tetragonal ordered Fe3Si0.5Ge0.5 (space group P4/mmm) by PBEsol+DMFT => largest lasting moment of a d shell in the paramagnet 2.362 μB, largest instantaneous moment of a d shell 2.617 μB
orthorhombic Al5 Sr1 Zn2(100) surface (space group Immm), 10.4 Å film by r2SCAN meta-GGA => work function 3.79 eV
Hf6ZrTi2 (space group P6/mmm), (11-20) surface, 9.7 Å film by r2SCAN meta-GGA => density of states within about 0.2 eV of the Fermi level 1.347 states/eV per atom
K6H4ClF (space group C2/m) by r2SCAN meta-GGA => elastic Debye temperature 292.0 K
Al7P6As (space group R3m) by GGA-PBEsol => theoretical widest gap near the Fermi level 1.154 eV, theoretical gap between filled and empty levels 1.154 eV
monoclinic Al2 As2 In6 P3 Sb3 (space group Cm) by r2SCAN meta-GGA => mean distance from P to its 4 nearest neighbours 2.567 Å, mean distance from Sb to its 4 nearest neighbours 2.735 Å
Nb5S2 (space group P-1), neutral S interstitial, 28-atom cell, S-rich by WC (remark: doubtful: it includes the strain energy of another functional's geometry) => defect formation energy -1.02 eV
rhombohedral Ag3 Al4 (space group R-3m) by MACE-MPA-0 (machine-learned potential) (remark: without LO-TO splitting) => top optical phonon 274 cm⁻¹
tetragonal Fe2 Mn1 N1 Zn1 (space group P4/mmm) by GGA-PBEsol => density of states within about 0.4 eV of the Fermi level 0.879 states/eV per atom, spin polarisation near the Fermi level -14.13 %, largest spin moment on one atom 1.326 μB
rhombohedral Li1 Nb1 O6 Sc2 (space group R3), neutral niobium vacancy, 40-atom cell, from the pure elements by WC (remark: doubtful: it includes the strain energy of another functional's geometry) => defect formation energy 16.73 eV
Fe7Co2 (space group P-3m1), (0001) surface, 7.3 Å film by vdW-DF2 (remark: doubtful: it includes the strain energy of another functional's geometry) => surface energy 2.60 J/m²
monoclinic As1 Ba2 Ga1 Sn1(010) surface (space group P21/m), 9.2 Å film by HSE12 => electron affinity 2.94 eV
Mn2 S6 Ti1, neutral sulfur vacancy (next to 2 Mn and 1 Ti) in a sheet, 27-atom cell by HSE06 hybrid DFT (remark: doubtful: the run may have ended in a false, metastable or unconverged electronic or spin state) => ionization potential 5.92 eV
hexagonal C1 Ga1 Nb1 Ti1 (space group P-6m2), hafnium-on-niobium substitution, 1 in 8 by BEEF-vdW => density of states within about 0.4 eV of the Fermi level 0.348 states/eV per atom
NiAuIn4 (space group P4/mmm) by HSE06 hybrid DFT (remark: doubtful: it includes the strain energy of another functional's geometry) => energy of formation -0.24 eV per atom
triclinic C3 Nb2 Y2 (space group P-1), neutral nitrogen interstitial, 35-atom cell, from the pure elements by PET-MAD-S 1.6 (machine-learned potential) => defect formation energy -2.89 eV
wolframite-type ScTaO4 (space group P2/c), silver-on-scandium substitution, 1 in 4 by r²SCAN+D3(BJ) => net spin moment of the cell 2 μB, largest spin moment on one atom 0.816 μB
cubic Ag1 Ca1 Cu1 Y1 (space group F-43m) by HSE06 hybrid DFT => density of states within about 0.4 eV of the Fermi level 0.625 states/eV per atom
tetragonal Ge3 La2 Mn1 Rh4 (space group P-4m2), neutral carbon interstitial, 30-atom cell, from the pure elements by HSE06 hybrid DFT (remark: not the ground state; doubtful: it includes the strain energy of another functional's geometry) => defect formation energy 2.43 eV
rhombohedral Cl6 Li1 Na2 Sc1 (space group R3), neutral scandium vacancy, 40-atom cell by r2SCAN meta-GGA => mean outward shift of the defect site's first shell of neighbours -0.166 Å, largest shift of a host atom 0.816 Å
Hf2ZrC2 (space group R-3m), Nb substituting for Zr, 1 in 7 by HSE06 hybrid DFT => substitution energy 0.37 eV
rhombohedral Mg1 Pd4 Sn2 Sr1(11-20) surface (space group R-3m), 9.0 Å film by rev-vdW-DF2 (remark: doubtful) => density of states within about 0.2 eV of the Fermi level 0.482 states/eV per atom
monoclinic Cs1 F1 H1 (space group C2/m), neutral cesium vacancy, 24-atom cell, from the pure elements by GGA-PBEsol => defect formation energy 4.25 eV
monoclinic Ir2 Se6 V1 (space group C2/m) by PBEsol+DMFT => largest lasting moment of a d shell in the paramagnet 1.513 μB, largest instantaneous moment of a d shell 2.259 μB, mass enhancement of the quasiparticles 2.520